Calculations on an ordered monolayer of the phosphonic acid C6H2F5O3P (R-PO(OH)2 → RPO3H* + H*, R = pentafluorophenyl, H* on a surface anion) on bare wurtzite ZnO(10-10) (2.98 molecules per nm², 1 per cell) with rev-vdW-DF2 yield a mean molecule–substrate bond count of 2 per molecule and an average length of the bonds between the molecule's oxygen and surface zinc of 1.96 Å. With rev-vdW-DF2, we obtain for an ordered monolayer of the phosphonic acid C7H9O3P (R-PO(OH)2 → RPO3H* + ½ H2, R = benzyl) on clean nickel (111) surface (4.81 molecules/nm², 2 per cell) a mean molecule–substrate bond count of 2 per molecule and an average length of the bonds between the molecule's oxygen and surface nickel of 1.97 Å. With rev-vdW-DF2, we obtain for an ordered monolayer of the alkyne C8H6 (R-C≡CH → RCC* + ½ H2, R = phenyl) on bare NiAl(110) (3.46 molecules per nm², 2 per cell) a mean molecule–substrate bond count of 5 per molecule, an average length of the bonds between the molecule's carbon and surface nickel of 1.98 Å and an average length of the bonds between the molecule's carbon and surface aluminum of 2.28 Å. Calculations on an ordered monolayer of the carboxylic acid C13H10O2 (R-COOH → RCOO* + ½ H2, R = biphenyl-4-yl) on clean silver (111) surface (4.63 molecules/nm², 2 per cell) with rev-vdW-DF2 yield a mean molecule–substrate bond count of 3 per molecule and an average length of the bonds between the molecule's oxygen and surface silver of 2.35 Å. Calculations on an ordered monolayer of the aminosilane C10H12F5NSi (O-H* + R-SiMe2(NMe2) → O-SiMe2R* + HNMe2, R = pentafluorophenyl) on 4H-SiC (0001) bearing a single OH on each uppermost Si atom (2.04 molecules/nm², 1 per cell) with rev-vdW-DF2 (remark: on the hexagonally stacked one of this polytype's two terraces) yield a mean molecule–substrate bond count of 1 per molecule and a Si–O adsorption bond length (Si of the molecule, O of the surface) of 1.68 Å. Calculations on an ordered monolayer of the carboxylic acid C13H10O2 (R-COOH → RCOO* + H*, R = biphenyl-4-yl, H* on a surface anion) on bare GaN(10-10) (3.04 molecules per nm², 1 per cell) with rev-vdW-DF2 yield a mean molecule–substrate bond count of 2 per molecule and an average length of the bonds between the molecule's oxygen and surface gallium of 1.99 Å. With rev-vdW-DF2, we obtain for an ordered monolayer of the thiol C6HF5S (R-SH → RS* + H*, R = pentafluorophenyl, H* on a surface anion) on pristine (110) surface of rutile SnO2 (1.86 molecules/nm², 2 per cell) (remark: sensitive to the slab's thickness) a mean molecule–substrate bond count of 1 per molecule and an average length of the bonds between the molecule's sulfur and surface tin of 2.54 Å. With rev-vdW-DF2, we obtain for an ordered monolayer of C6H6O (R-OH → RO* + ½ H2, R = phenyl) on clean platinum (111) surface (5 molecules/nm², 2 per cell) a mean molecule–substrate bond count of 1.5 per molecule, an average length of the bonds between the molecule's oxygen and surface platinum of 2.07 Å and a C–Pt adsorption bond length (C of the molecule, Pt of the surface) of 2.16 Å. With rev-vdW-DF2, we obtain for an ordered monolayer of the carboxylic acid C7H6O2 (R-COOH → RCOO* + H*, R = phenyl, H* on a surface anion) on bare (110) surface of RuO2 (5.1 molecules/nm², 2 per cell) (remark: r2SCAN+rVV10's magnetism here may be an artefact; not every molecule is bonded to the surface; protons moved, so the layer isn't quite the equation's product; without spin, though the layer may be magnetic) a mean molecule–substrate bond count of 1 per molecule and an average length of the bonds between the molecule's oxygen and surface ruthenium of 2.08 Å. Calculations on an ordered monolayer of the carboxylic acid C5H10O2 (R-COOH → RCOO* + H*, R = butyl, H* on a surface anion) on α-Al2O3 (surface orientation (0001), no adsorbates) (3.41 molecules/nm², 2 per cell) with rev-vdW-DF2 yield a mean molecule–substrate bond count of 1.5 per molecule.